First-principles data

Compound; Space group; System; Theory; Remark; Defect formation enthalpy ΔHf [eV]
tetragonal Rb₂GeCl₄Br₂; I4/mmm; point defect V_Cl⁰, supercell size: 36 atoms, reference: pure elements; DFT (PBEsol); -; 1.6
tetragonal barium niobium arsenide (BaNbAs); P4/nmm; point defect As_Nb⁰, supercell size: 24 atoms, reference: pure elements; r2SCAN meta-GGA; -; 0.7
trigonal Ga₃BN₃P; P3m1; point defect V_P⁰, supercell size: 32 atoms, reference: pure elements; r2SCAN+D4; -; 4.0
monoclinic potassium copper tantalum selenide (KCu₂TaSe₄); Pm; point defect Cu_Ta⁰, supercell size: 32 atoms, reference: pure elements; DFT (PBEsol); doubtful: it relaxed to a cell whose proportions differ from the given one's by over 8%; 4.2